## La3AgSiS7 [P6_3, no. 173]
r2SCAN results
nearest neighbours (Si–S): 2.10 Å
nearest neighbours (Ag–S): 2.45 Å
nearest neighbours (La–S): 2.92 Å

## Mg2ZrO4 [C2/m, no. 12]
r2SCAN results
nearest neighbours (Mg–O): 1.96 Å
nearest neighbours (Zr–O): 2.08 Å

## BiRhO3 [Pnma, no. 62]
r2SCAN results
nearest neighbours (Rh–O): 2.05 Å
nearest neighbours (Bi–O): 2.22 Å

## Sr2CuO2Cl [R-3m, no. 166]
r2SCAN results
nearest neighbours (Cu–O): 1.79 Å
nearest neighbours (Sr–O): 2.41 Å
nearest neighbours (Sr–Cl): 3.14 Å

## SrIn [Fdd2, no. 43]
r2SCAN results
nearest neighbours (In–In): 3.11 Å
nearest neighbours (Sr–In): 3.35 Å

## Ag4HfTe4 [I-42m, no. 121]
r2SCAN+rVV10 results
nearest neighbours (Ag–Te): 2.75 Å
nearest neighbours (Hf–Te): 2.77 Å

## ZnCr5S8 [I-4m2, no. 119]
r2SCAN results
nearest neighbours (Zn–S): 2.34 Å
nearest neighbours (Cr–S): 2.35 Å

## La4Ni3O8 [I4/mmm]
r2SCAN+U results
nearest neighbours (Ni–O): 2.01 Å
nearest neighbours (La–O): 2.38 Å

## BaY2PtO5 [P4/mbm, no. 127]
r2SCAN results
nearest neighbours (Pt–O): 2.01 Å
nearest neighbours (Y–O): 2.22 Å
nearest neighbours (Ba–O): 2.94 Å

## Y4N2S3 [C2/m, no. 12]
r2SCAN results
nearest neighbours (Y–N): 2.14 Å
nearest neighbours (Y–S): 2.73 Å

## CuFe2(AsO4)2(OH)2 [P-1, no. 2]
r2SCAN+U results
nearest neighbours (H–O): 0.97 Å
nearest neighbours (As–O): 1.67 Å
nearest neighbours (Fe–O): 1.91 Å
nearest neighbours (Cu–O): 1.94 Å

## Dion–Jacobson CsNdTa2O7 [P4/mmm, no. 123]
r2SCAN results
nearest neighbours (Ta–O): 1.79 Å
nearest neighbours (Nd–O): 2.65 Å
nearest neighbours (Cs–O): 3.21 Å

## MgO [P63/mmc]
r2SCAN results
nearest neighbours (Mg–O): 2.10 Å

## Na2BO2(OH) [Pnma, no. 62]
r2SCAN results
nearest neighbours (H–O): 1.03 Å
nearest neighbours (B–O): 1.35 Å
nearest neighbours (Na–O): 2.27 Å

## Mg2Ni3P [R-3m, no. 166]
r2SCAN results
nearest neighbours (Ni–P): 2.29 Å
nearest neighbours (Mg–Ni): 2.65 Å

## Ca5P3H [P6_3/mcm, no. 193]
r2SCAN results
nearest neighbours (Ca–H): 2.63 Å
nearest neighbours (Ca–P): 2.82 Å

## In2Cr2F7 [Cmmm, no. 65]
r2SCAN+U+rVV10 results
nearest neighbours (Cr–F): 2.06 Å
nearest neighbours (In–F): 2.22 Å

## triplite manganese(II) phosphate fluoride
r2SCAN+U results
nearest neighbours (P–O): 1.54 Å
nearest neighbours (Mn–F): 2.12 Å
nearest neighbours (Mn–O): 2.12 Å

## perovskite BaUS3
r2SCAN+rVV10 results
nearest neighbours (U–S): 2.66 Å
nearest neighbours (Ba–S): 3.15 Å

## BaAg2SnSe3S [P1, no. 1]
r2SCAN+rVV10 results
nearest neighbours (Sn–S): 2.41 Å
nearest neighbours (Ag–S): 2.49 Å
nearest neighbours (Sn–Se): 2.53 Å
nearest neighbours (Ag–Se): 2.56 Å
nearest neighbours (Ba–S): 3.34 Å

## NdBi2O4Cl [P4/mmm, no. 123]
r2SCAN results
nearest neighbours (Bi–O): 2.24 Å
nearest neighbours (Nd–O): 2.45 Å
nearest neighbours (Bi–Cl): 3.42 Å

## rubidium uranyl nitrate [R-3c, no. 167]
r2SCAN results
nearest neighbours (N–O): 1.21 Å
nearest neighbours (U–O): 1.77 Å
nearest neighbours (Rb–O): 2.95 Å

## Ga2CrS4 [P-1, no. 2]
r2SCAN+rVV10 results
nearest neighbours (Ga–S): 2.21 Å
nearest neighbours (Cr–S): 2.43 Å

## Na2MgAlF7 [Imma, no. 74]
r2SCAN results
nearest neighbours (Al–F): 1.79 Å
nearest neighbours (Mg–F): 1.94 Å
nearest neighbours (Na–F): 2.21 Å

## ScRhTe [F-43m]
r2SCAN results
nearest neighbours (Rh–Te): 2.72 Å
nearest neighbours (Sc–Rh): 2.72 Å

## Sc2Zr8O19 [P-4m2, no. 115]
r2SCAN results
nearest neighbours (Sc–O): 1.96 Å
nearest neighbours (Zr–O): 2.07 Å

## Lu3Y13O24 [C2, no. 5]
r2SCAN results
nearest neighbours (Lu–O): 2.20 Å
nearest neighbours (Y–O): 2.24 Å

## LaMn3Rh4O12 [Im-3, no. 204]
r2SCAN+U results
nearest neighbours (Mn–O): 1.92 Å
nearest neighbours (Rh–O): 2.03 Å
nearest neighbours (La–O): 2.69 Å

## Sr3MgCoO6 [C2/c, no. 15]
r2SCAN+U results
nearest neighbours (Co–O): 1.90 Å
nearest neighbours (Mg–O): 2.12 Å
nearest neighbours (Sr–O): 2.50 Å

## CuAl2Cr3S8 [R3m, no. 160]
r2SCAN results
nearest neighbours (Al–S): 2.27 Å
nearest neighbours (Cu–S): 2.28 Å
nearest neighbours (Cr–S): 2.37 Å

## Ca3InP3 [Pnma]
r2SCAN results
nearest neighbours (In–P): 2.57 Å
nearest neighbours (Ca–P): 2.84 Å

## EuCu4As2 [R-3m, no. 166]
r2SCAN results
nearest neighbours (Cu–As): 2.43 Å
nearest neighbours (Eu–As): 3.04 Å